an O vacancy near the interface of monoclinic HfO2(001) on amorphous SiO2, 2.6 Å into the monoclinic HfO2 from interface 2, at a site bonded to 4 Hf; TASK (remark: one site in one model; the same calculation in HSE06 missed its lab check); CTL (+2/+1) relative to the m-HfO2 VBM: 3.73 eV; CTL (+1/0) relative to the m-HfO2 VBM: 3.85 eV